Simulation summary

Within rVV10, a neutral lead vacancy defect in rhombohedral PbCdSSe (No. 160) (28-atom cell) is found to have a theoretical largest eigenvalue gap in the neighborhood of the Fermi level of 1.145 eV and a theoretical energy gap between occupied and unoccupied states of 0.000 eV.

A neutral manganese-on-cobalt antisite defect in orthorhombic MnCoF4 (No. 35) (24-atom cell) was studied in LAK (remark: doubtful), where its theoretical largest eigenvalue gap in the neighborhood of the Fermi level equals 1.374 eV.

A neutral O vacancy (site 1 of 8) in Hf3ZrO8 (P1) (36-atom cell) was studied in HSE06@PBE, where its theoretical largest eigenvalue gap in the neighborhood of the Fermi level equals 3.673 eV and its theoretical energy gap between occupied and unoccupied states equals 1.922 eV.

triclinic Ga4Al3As7 (No. 1) was studied in DFT (PBE), where its theoretical largest eigenvalue gap in the neighborhood of the Fermi level equals 1.397 eV and its theoretical energy gap between occupied and unoccupied states equals 1.397 eV.